First-principles data

Calculations on a Sr(i)⁰ center in Sr2AuZn3 [Fmmm, orthorhombic] (36-atom cell) with HISS yield an average DOS within approximately ±0.4 eV of the Fermi level of 0.512 states/eV per atom.